single sheet of AlTe in the GaSe structure type on a polar single sheet of In2S3 in the α-In2Se3 structure type, 1×1/1×1 supercell, strain on the polar layer, polarization pointing toward GaSe-type AlTe, which sits on the polar layer's fourfold-coordinated side; rev-vdW-DF2 (remark: not checked against measurements); valence band offset (GaSe-type AlTe's edge minus the polar layer's) 0.159 eV; valence band edge of GaSe-type AlTe relative to the vacuum below the polar layer -7.016 eV
polar α-In2Se3-type monolayer Ga2S3 carrying a H-WTe2 monolayer on top, 1×1 on 1×1 cells, the polar layer strained to fit, the polar layer's dipole away from H-WTe2, which lies on its sixfold side; optB86b-vdW (remark: not checked against measurements; rough, as the gap is nearly or fully closed); valence band offset (H-WTe2's edge minus the polar layer's) 1.634 eV; valence band edge of H-WTe2 relative to the vacuum below the polar layer -3.690 eV; conduction band offset (H-WTe2's edge minus the polar layer's) 1.044 eV; conduction band edge of H-WTe2 relative to the vacuum below the polar layer -2.524 eV
monolayer HfSe2 on a polar monolayer of α-In2Se3-type Al2Se3, 1×1 on 1×1 cells, the polar layer strained to fit, the polar layer's dipole towards HfSe2, which lies on its fourfold side; optB86b-vdW (remark: not checked against measurements; rough, as the gap is nearly or fully closed); valence band discontinuity (E_v of HfSe2 minus E_v of the polar layer) -0.485 eV; E_v of HfSe2 (vacuum level below the polar layer set to zero) -7.000 eV; conduction band offset of HfSe2 relative to the polar layer -1.629 eV; HfSe2 conduction band edge position versus the vacuum level outside the polar layer's bottom surface -6.512 eV
ZrSe2(1L)/Al2Se3(1L) stack (polar Al2Se3, α-In2Se3 prototype), (1×1)/(1×1) heterostructure, polar layer lattice-matched by strain and polarized away from the ZrSe2 on its six-coordinate side; rev-vdW-DF2 (remark: not checked against measurements); valence band discontinuity (E_v of ZrSe2 minus E_v of the polar layer) 0.960 eV; E_v of ZrSe2 (vacuum level below the polar layer set to zero) -3.973 eV; conduction band offset of ZrSe2 relative to the polar layer -0.375 eV; ZrSe2 conduction band edge position versus the vacuum level outside the polar layer's bottom surface -3.580 eV